First-principles data

MnAgSe₂ (#160) / SevenNet-l3i5 (machine-learned potential) / lowest optical phonon at the zone centre (negative if imaginary) 48.31 cm⁻¹
CuCo₄Ti₃ (#166) / EAM (force field) / lowest optical phonon at the zone centre (negative if imaginary) 95.80 cm⁻¹
PuPt (R-3m) / r²SCAN (remark: not the ground state; doubtful) / lowest optical phonon at the zone centre (negative if imaginary) 49.23 cm⁻¹
SnNiPt₂ (#123) / GAM / lowest optical phonon at the zone centre (negative if imaginary) 106.0 cm⁻¹
Cu₂BaSiTe₄ (#23) / PET-OMat-S (machine-learned potential) / lowest optical phonon at the zone centre (negative if imaginary) -26.00 cm⁻¹
In₃Sb₂Te (#194) / PET-MAD-S 1.6 (machine-learned potential) / lowest optical phonon at the zone centre (negative if imaginary) 15.38 cm⁻¹
C₁₇H₂₂B₁₀ (#2), under 1 GPa pressure / r2SCAN+D3(BJ) / lowest optical phonon at the zone centre (negative if imaginary) 52.14 cm⁻¹
Ru₅Co₂Fe (#65) / SevenNet-0 (machine-learned potential) (remark: not the ground state; doubtful: it relaxed to a cell whose proportions differ from the given one's by over 8%) / lowest optical phonon at the zone centre (negative if imaginary) -46.20 cm⁻¹
Hf₂ScN₃ (#164) / PET-OMAD-S (machine-learned potential) / lowest optical phonon at the zone centre (negative if imaginary) 113.8 cm⁻¹
PbBaCl₄ (#123) / GAM / lowest optical phonon at the zone centre (negative if imaginary) 18.27 cm⁻¹ / mean electronic relative permittivity 3.433 / long-wavelength refractive index (mean over directions) 1.853 / birefringence (extraordinary less ordinary index) -0.037
Ni₂Cr₃ (#123) / PBEsol (remark: doubtful) / lowest optical phonon at the zone centre (negative if imaginary) 89.73 cm⁻¹
AuBa₂LiAs₂ (#187) / PET-OMAD-S (machine-learned potential) / lowest optical phonon at the zone centre (negative if imaginary) 58.25 cm⁻¹
Ru₃PbBa₂O₉ (#166) / SevenNet-l3i5 (machine-learned potential) / lowest optical phonon at the zone centre (negative if imaginary) -125.6 cm⁻¹
Cu2C2N2SeS (Pm) / PET-MAD-S 1.6 (machine-learned potential) / lowest optical phonon at the zone centre (negative if imaginary) 52.01 cm⁻¹
C22H12N2O2S (P-1), at 3 GPa / r2SCAN+D3(BJ) / lowest optical phonon at the zone centre (negative if imaginary) 52.15 cm⁻¹
Zn₃CoMg₂ (#166) / MACE-MPA-0 (machine-learned potential) / lowest optical phonon at the zone centre (negative if imaginary) 79.98 cm⁻¹